Computed values

When FrIO4 (I41/a) is calculated with G0W0@r²SCAN (with r²SCAN's spin-orbit coupling added), the calculated least direct gap by G0W0 with spin-orbit coupling is 6.11 eV and the calculated excess of the least direct gap over the band gap by G0W0 with spin-orbit coupling is 0.01 eV. When Cu3Na2KP2 (R-3m) is calculated with HSE06, the calculated band gap is 1.28 eV. We ran PBE on PbTl2CsCl5 (Cc) (spin polarisation off) and found that its volume is 37.8 Å³ per atom. We ran r²SCAN+U+rVV10 on Li3TiCl6 (C2/m) and found that its volume is 19.7 Å³ per atom. We ran HSE06 on K2OsO6H4 (I4mm) and found that its calculated least direct gap is 2.10 eV. When CaSi2P2F2 (P3m1) is calculated with r²SCAN+rVV10, the formation energy is -1.86 eV per atom. We ran r²SCAN on zinc-blende CdSe (F-43m) and found that its density is 5.51 g/cm³, its energy above competing phases is -415 meV/atom and its cohesive energy is 2.56 eV/atom. As measured, it has a density of 5.74 g/cm³ (zincblende, 300 K). As measured, CdSe (P63mc) has a cohesive energy of 484 kJ/mol (heats of formation). We ran r²SCAN+rVV10 on Bi3O4Br (P4/mmm) and found that its density is 8.97 g/cm³, its energy above competing phases is -6 meV/atom and its cohesive energy is 3.92 eV/atom. We ran r²SCAN on Mn2NaCsAs2 (P4mm) and found that its largest atomic moment is 4.00 μB, its magnetisation is 0.00 T and its lead of parallel spins over the best other order is -395 meV per magnetic atom. We ran r²SCAN+rVV10 on AlSCl (Iba2) and found that its net magnetic moment is 0.00 μB per atom. When NiMn4SiP4 (I-42m) is calculated with r²SCAN, the formation energy is -0.34 eV per atom. When Rb4OBr2 (I4/mmm) is calculated with G0W0@HSE06, the least direct gap by G0W0 from HSE06 is 2.98 eV and the excess of the least direct gap over the band gap by G0W0 from HSE06 is 0.00 eV. When Na2RhH7 (Cmcm) is calculated with r²SCAN, the formation energy is -0.29 eV per atom. We ran r²SCAN on Ni2NbZr (Pmma) and found that its bulk modulus is 172 GPa. We ran r²SCAN+rVV10 on Pb2CsBrF4 (P4/mmm) and found that its density is 6.63 g/cm³, its energy above competing phases is 43 meV/atom and its cohesive energy is 3.92 eV/atom. When Ti5SiSb2 (I4/mcm) (double counting: fixed, kelvin: 600) is calculated with PBEsol+DMFT at 600 K with a fixed double counting, paramagnetic, the paramagnet's gap by DMFT is 0.0 eV, the mass enhancement by DMFT is 1.2, the electronic heat capacity coefficient γ by DMFT, per formula unit is 20.1 mJ/(mol K²), the paramagnet's largest lasting local moment along one axis by DMFT is 0.2 μB and the largest instantaneous local moment along one axis by DMFT is 1.68 μB. When Cu3AsS3 (R3m) is calculated with a learned potential, on a structure that the potential relaxed and DFT didn't, the volume by a learned potential, on a structure that it relaxed and DFT didn't is 21.16 Å³ per atom, the formation energy by a learned potential, on a structure that it relaxed and DFT didn't is -0.231 eV per atom and the energy above rivals by a learned potential, on a structure that it relaxed and DFT didn't is 50 meV per atom. As measured, Cu3AsS3 (phase not stated) has a formation enthalpy of -163.9 kJ/mol, or -0.2427 eV/atom (298 K, EMF). We ran r²SCAN+rVV10 on MnLiS2 (I-42d) and found that its net magnetic moment is 0.00 μB per atom. We ran r²SCAN+U on Co2CaNaF7 (Imma) and found that its largest atomic moment is 2.63 μB, its magnetisation is 0.00 T and its lead of parallel spins over the best other order is -14.7 meV per magnetic atom. When Mn2K3P2F (I4/mmm) (start: HSE06) is calculated with G0W0@HSE06, the band gap by G0W0 from HSE06 is 1.62 eV, the least direct gap within one spin by G0W0 from HSE06 is 1.62 eV, the splitting of the conduction edge between the spins by G0W0 from HSE06 is 0.00 eV and the splitting of the valence edge between the spins by G0W0 from HSE06 is 0.00 eV. We ran r²SCAN on Fe8Ba3Ge2As6 (Amm2) and found that its volume is 22.5 Å³ per atom. When LiCuAs (P4/nmm) (no spin) is calculated with r²SCAN+rVV10, the density is 5.37 g/cm³, the cohesive energy is 3.37 eV/atom and the states at Fermi level is 0.322 per eV per atom. We ran r²SCAN+rVV10 on NaK2BP2 (C2/m) and found that its net magnetic moment is 0.00 μB per atom. We ran r²SCAN on MoSiO4 (C2/m) and found that its bulk modulus is 204 GPa. We ran r²SCAN+U on MnSiO3 (Pbcn) and found that its net magnetic moment is 0.00 μB per atom. When TiTl2Cl6 (Fm-3m) is calculated with PBE, the volume is 28.4 Å³ per atom. When HfFeF6 (P-1) is calculated with r²SCAN+U, the formation energy is -3.50 eV per atom. We ran HSEsol on LaAgSe2 (Amm2) and found that its calculated band gap is 0.00 eV. When CdNa2GeO4 (Pmn21) is calculated with r²SCAN, the volume is 14.4 Å³ per atom. We ran r²SCAN+U on RaFeO3 (C2/m) and found that its density is 7.67 g/cm³ and its energy above competing phases is 55 meV/atom. When ZnZr5Sb3 (P63/mcm) is calculated with r²SCAN+rVV10, the volume is 20.8 Å³ per atom. When CoCrO4H2 (Pmc21) is calculated with r²SCAN+U+rVV10, the net magnetic moment is 0.00 μB per atom.